Computed values

* Th3Rh7Be2 (Cmmm): r²SCAN modulus of rigidity 38 GPa, modulus of elasticity 107 GPa